- amorphous oxide of Ga and Zn in the atomic ratio 5:1, Ga atom (bonded to 4 O; 3.97 Å from the defect) (the lower in coupling of 2 such) at an O vacancy (charge 0; the missing O was bonded to 3 Ga and 1 Zn; nearest metals Ga at 1.6 Å, Ga at 1.8 Å, Ga at 2.1 Å, Zn at 2.7 Å and Ga at 3.5 Å): LAK on r²SCAN geometries (remark: such values missed their lab check; a learned potential made the glass) ⁷¹Ga NMR quadrupolar coupling parameter C_Q 21.3 MHz
- amorphous oxide of In and Ga in the atomic ratio 1:2, Ga atom (bonded to 4 O; 2.90 Å from the defect) at an O vacancy (charge +2; the missing O was bonded to 1 In and 2 Ga; nearest metals Ga at 2.0 Å, Ga at 2.3 Å, In at 2.5 Å, Ga at 2.9 Å and Ga at 3.1 Å): LAK on r²SCAN geometries (remark: such values missed their lab check; a learned potential made the glass) ⁷¹Ga NMR quadrupolar coupling parameter C_Q 14.4 MHz
- amorphous 3:2:1 indium-gallium-zinc oxide, Ga atom (bonded to 5 O at 1.86 to 2.20 Å), sample 8, generated by quenching, no defect introduced: LAK on r²SCAN geometries (remark: such values missed their lab check; a learned potential made the glass; the sign means little, as η is near 1) ⁷¹Ga NMR quadrupolar coupling parameter C_Q 3.3 MHz
- amorphous oxide of Ga and Zn in the atomic ratio 2:1, Ga atom (bonded to 4 O; 3.98 Å from the defect) at interstitial H (charge -1; as a hydroxyl; nearest metals Ga at 2.4 Å, Ga at 2.4 Å, Ga at 2.6 Å, Ga at 2.9 Å and Ga at 3.0 Å): HSE06 on r²SCAN geometries (remark: such values missed their lab check; a learned potential made the glass; metals trap two of the electrons; includes a lasting rearrangement of the glass) ⁷¹Ga NMR quadrupolar coupling parameter C_Q -16.2 MHz
- amorphous oxide of In and Ga in the atomic ratio 1:5, Ga atom (bonded to 4 O; 3.89 Å from the defect) at an O vacancy holding one H (charge -1; as H on metal; the missing O was bonded to 3 Ga; nearest metals Ga at 1.9 Å, Ga at 2.1 Å, Ga at 2.2 Å, Ga at 3.2 Å and Ga at 3.3 Å): LAK on r²SCAN geometries (remark: such values missed their lab check; a learned potential made the glass; metals trap two of the electrons, and in HSE06 such forms are almost never as stable as charge +1) ⁷¹Ga NMR quadrupolar coupling parameter C_Q -16.1 MHz
- amorphous 2:3:1 indium-gallium-zinc oxide, Ga atom (bonded to 5 O; 3.74 Å from the defect) at an O vacancy with one H 2.1 Å away (charge -1; as H on metal; the missing O was bonded to 1 In and 2 Ga; the metals nearest to the vacant site are Ga at 1.6 Å, Ga at 1.6 Å, In at 2.3 Å, Ga at 3.5 Å and Ga at 3.8 Å): LAK on r²SCAN geometries (remark: such values missed their lab check; a learned potential made the glass; metals trap two of the electrons, and in HSE06 such forms are almost never as stable as charge +1) ⁷¹Ga NMR quadrupolar coupling parameter C_Q -10.7 MHz
- non-crystalline Ga$_2$O$_3$, Ga atom (bonded to 4 O; to 5 O without the defect; 2.29 Å from the defect) at an O vacancy (charge +2; the missing O was bonded to 4 Ga; nearest metals Ga at 2.1 Å, Ga at 2.2 Å, Ga at 2.3 Å, Ga at 2.5 Å and Ga at 3.4 Å): r2SCAN meta-GGA (remark: such values missed their lab check; a learned potential made the glass) ⁷¹Ga NMR quadrupolar coupling parameter C_Q -22.9 MHz, η$_Q$ 0.41
- amorphous oxide of In and Ga in the atomic ratio 1:1, Ga atom (bonded to 4 O; 3.97 Å from the defect) at interstitial H (charge -1; as H on metal; nearest metals Ga at 1.5 Å, In at 2.0 Å, In at 2.8 Å, Ga at 3.1 Å and In at 3.5 Å): HSE06 on r²SCAN geometries (remark: such values missed their lab check; a learned potential made the glass; usually not the lowest form at this charge) ⁷¹Ga NMR quadrupolar coupling parameter C_Q 26.6 MHz
- amorphous 1:4:1 indium-gallium-zinc oxide, Ga atom (bonded to 4 O; 2.83 Å from the defect) at an O vacancy (charge +2; the missing O was bonded to 1 In, 2 Ga and 1 Zn; nearest metals In at 2.4 Å, Ga at 2.5 Å, Zn at 2.7 Å, Ga at 2.8 Å and Zn at 3.2 Å): HSE06 on r²SCAN geometries (remark: such values missed their lab check; a learned potential made the glass; includes a lasting rearrangement of the glass) ⁷¹Ga NMR quadrupolar coupling parameter C_Q 16.8 MHz